Calculated properties

In$_{6}$Ir$_{4}$La (P-6m2, hexagonal) (slab: large) was studied in RPBE (remark: +0.30 eV and +0.45 eV on other faces), where its RPBE adsorption energy of N relative to that of O equals 0.854 eV.